{"compound": "zincblende GaN with 4.17% Sc cation substitution", "system": "zero stress, one Ga46Sc2N48 special quasirandom structure (SQS)", "method": "r2SCAN+rVV10", "cell volume per cation [Å^3]": 22.86}
{"compound": "polar orthorhombic (Pca21) HfO2", "system": "pinned to the (011) surface mesh of the polar phase at 0% biaxial strain, own lowest-energy film orientation", "method": "r2SCAN+rVV10", "cell volume per cation [Å^3]": 33.10, "mean in-plane stress (tensile positive) [GPa]": 0.0}
{"compound": "polar Pca2₁ Hf0.5Zr0.5O2 containing Cr on 18.8% of cation sites together with compensating O-site vacancies on 4.69% of O sites", "system": "zero stress, one Hf13Zr13Cr6O61 special quasirandom structure (SQS)", "method": "r2SCAN+rVV10", "cell volume per cation [Å^3]": 32.82, "mean polar displacement of the anions from their fluorite sites [Å]": 0.194, "total spin moment of the supercell, FM-initialized [μB]": 18}
{"compound": "polar Pca2₁ HfO2 containing Ca on 6.25% of cation sites together with compensating O-site vacancies on 3.12% of O sites", "system": "zero stress, one Hf30Ca2O62 SQS supercell, best unconstrained minimum-energy path found for switching 32 f.u.", "method": "r2SCAN+rVV10", "cell volume per cation at the saddle point [Å^3]": 33.14, "theoretical energy gap (at the transition state) [eV]": 4.06}
{"compound": "aluminum–yttrium co-doped tetragonal Hf0.5Zr0.5O2 (P42/nmc), on 3.12% and 3.12% of cation sites respectively, with 1.56% of O sites vacant as compensation", "system": "zero stress, one Hf15Zr15AlYO63 special quasirandom structure (SQS)", "method": "r2SCAN+rVV10", "cell volume per cation [Å^3]": 33.33}
{"compound": "wurtzite-type Al0.83Sc0.17N with yttrium substituted on 16.7% of the cation sites", "system": "unstressed, one Al32Sc8Y8N48 SQS, uniform polarity inversion across the flat-layer hexagonal state", "method": "r2SCAN+rVV10", "cell volume per cation at the saddle point [Å^3]": 23.08, "saddle-point c/a ratio": 1.274, "theoretical energy gap (at the transition state) [eV]": 1.91}
{"compound": "Al0.75Sc0.25N in the NaCl (B1) structure containing 12.5% boron on the metal sites", "system": "zero stress, one Al30Sc12B6N48 special quasirandom structure (SQS)", "method": "r2SCAN+rVV10", "cell volume per cation [Å^3]": 18.38}
{"compound": "polar Pca2₁ Hf0.5Zr0.5O2 containing La on 12.5% of cation sites together with compensating O-site vacancies on 3.12% of O sites", "system": "(001) film, +2% biaxial strain, one Hf14Zr14La4O62 SQS", "method": "r2SCAN+rVV10", "remark": "the polar phase is strongly distorted", "cell volume per cation [Å^3]": 35.82, "mean polar displacement of the anions from their fluorite sites [Å]": 0.194, "mean in-plane stress (tensile positive) [GPa]": 6.6}
{"compound": "wurtzite-type AlN with boron substituted on 4.17% of the cation sites", "system": "Al46B2N48 SQS (one configuration), (0001) film strained biaxially by +2%, homogeneous +P to -P or reverse switching through the layered hexagonal structure", "method": "r2SCAN+rVV10", "cell volume per cation at the saddle point [Å^3]": 18.66, "saddle-point c/a ratio": 1.387, "theoretical energy gap (at the transition state) [eV]": 3.93}
{"compound": "wurtzite GaN with Gd on 8.33% of the cation sites", "system": "(0001) film at +3% biaxial strain, one quasi-random Ga44Gd4N48 cell, uniform polarization reversal through the layered hexagonal structure", "method": "r2SCAN+rVV10", "remark": "4f levels left out", "cell volume per cation at the saddle point [Å^3]": 23.16, "saddle-point c/a ratio": 1.446, "theoretical energy gap (at the transition state) [eV]": 1.80}
{"compound": "zincblende GaN with 4.17% In cation substitution", "system": "zero stress, one Ga46In2N48 special quasirandom structure (SQS)", "method": "r2SCAN+rVV10", "cell volume per cation [Å^3]": 22.93}
{"compound": "polar orthorhombic (Pca21) ZrO2 with Ga on 6.25% of the cation sites and F on 3.12% of the anion sites", "system": "fully relaxed, one Zr30Ga2O62F2 SQS, uniform shift-across (SA) switching path through Pbcm, O passing through the cation planes", "method": "r2SCAN+rVV10", "cell volume per cation at the saddle point [Å^3]": 32.91, "theoretical energy gap (at the transition state) [eV]": 4.51}
{"compound": "polar orthorhombic (Pca21) Hf0.5Zr0.5O2 with Ga on 6.25% of the cation sites and compensating vacancies on 1.56% of the O sites", "system": "(001) film at 0% biaxial strain, one quasi-random Hf15Zr15Ga2O63 cell, lowest unconstrained path found for polarization reversal in 32 formula units", "method": "r2SCAN+rVV10", "cell volume per cation at the saddle point [Å^3]": 33.43, "theoretical energy gap (at the transition state) [eV]": 4.03}
{"compound": "Be-doped tetragonal (P42/nmc) ZrO2 with Be on 9.38% of cation sites and compensating vacancies on 4.69% of O sites", "system": "zero stress, one Zr29Be3O61 special quasirandom structure (SQS)", "method": "r2SCAN+rVV10", "remark": "the tetragonal cell is distorted, and is tetragonal only on average", "cell volume per cation [Å^3]": 33.34}
{"compound": "wurtzite AlN with Lu on 16.7% of the cation sites", "system": "(0001) film at -1% biaxial strain, one quasi-random Al40Lu8N48 cell, lowest unconstrained path found for polarization reversal in 48 formula units", "method": "r2SCAN+rVV10", "cell volume per cation at the saddle point [Å^3]": 22.77, "saddle-point c/a ratio": 1.643, "theoretical energy gap (at the transition state) [eV]": 3.60}
{"compound": "In/La co-substituted wurtzite AlN with cation-site fractions of 12.5% In and 12.5% La", "system": "zero stress, one Al36In6La6N48 special quasirandom structure (SQS)", "method": "r2SCAN+rVV10", "cell volume per cation [Å^3]": 24.01, "unit-cell c/a ratio": 1.598, "mean internal coordinate u": 0.3829}
{"compound": "lutetium-doped GaN, hexagonal BN-like polymorph with planarity enforced, 8.33% cation-site doping", "system": "0% biaxial strain relative to the wurtzite phase's (0001) plane, one Ga44Lu4N48 SQS cell", "method": "r2SCAN+rVV10", "cell volume per cation [Å^3]": 22.77, "unit-cell c/a ratio": 1.574, "mean in-plane stress (tensile positive) [GPa]": -18.0}
{"compound": "polar orthorhombic (Pca21) Hf0.5Zr0.5O2 with Ge on 6.25% of the cation sites", "system": "ε = -3% (biaxial), (001) film, Hf15Zr15Ge2O64 SQS supercell, uniform P reversal, spacer and polar layers trading places", "method": "r2SCAN+rVV10", "cell volume per cation at the saddle point [Å^3]": 32.01, "theoretical energy gap (at the transition state) [eV]": 4.27}
{"compound": "polar orthorhombic (Pca21) ZrO2 with Ge on 6.25% of the cation sites", "system": "(111) film, +2% biaxial strain, one Zr30Ge2O64 SQS", "method": "r2SCAN+rVV10", "remark": "the polar phase is strongly distorted", "cell volume per cation [Å^3]": 34.47, "mean polar displacement of the anions from their fluorite sites [Å]": 0.197, "mean in-plane stress (tensile positive) [GPa]": 4.3}
{"compound": "polar orthorhombic (Pca21) HfO2 with Nb on 6.25% of the cation sites and N on 3.12% of the anion sites", "system": "stress-free, one quasi-random Hf30Nb2O62N2 cell, uniform polarization reversal with oxygen crossing the cation planes, through Pbcm", "method": "r2SCAN+rVV10", "cell volume per cation at the saddle point [Å^3]": 32.32, "theoretical energy gap (at the transition state) [eV]": 3.62}
{"compound": "Zn/Si co-substituted wurtzite GaN with cation-site fractions of 16.7% Zn and 16.7% Si", "system": "unstressed, one Ga32Zn8Si8N48 SQS, uniform polarity inversion across the flat-layer hexagonal state", "method": "r2SCAN+rVV10", "cell volume per cation at the saddle point [Å^3]": 21.54, "saddle-point c/a ratio": 1.416, "theoretical energy gap (at the transition state) [eV]": 1.60}
{"compound": "ferroelectric orthorhombic phase of HfO2 with 6.25% Si on cation sites, the dopants filling neighbouring cation layers perpendicular to [010] one after another", "system": "stress-free Hf30Si2O64 supercell, uniform ferroelectric switching through the tetragonal phase", "method": "r2SCAN+rVV10", "cell volume per cation at the saddle point [Å^3]": 33.06, "theoretical energy gap (at the transition state) [eV]": 4.98}
{"compound": "polar orthorhombic (Pca21) ZrO2 with Ce on 12.5% of the cation sites", "system": "(001) film at 0% biaxial strain, one quasi-random Zr28Ce4O64 cell", "method": "r2SCAN+rVV10", "cell volume per cation [Å^3]": 34.87, "mean polar displacement of the anions from their fluorite sites [Å]": 0.263, "mean in-plane stress (tensile positive) [GPa]": 0.0}
{"compound": "polar orthorhombic (Pca21) HfO2 with Y on 6.25% of the cation sites and compensating vacancies on 1.56% of the O sites, with the dopants filling adjacent cation planes in turn, normal to the polar phase's c axis", "system": "stress-free, Hf30Y2O63 cell", "method": "r2SCAN+rVV10", "cell volume per cation [Å^3]": 33.44, "mean polar displacement of the anions from their fluorite sites [Å]": 0.279}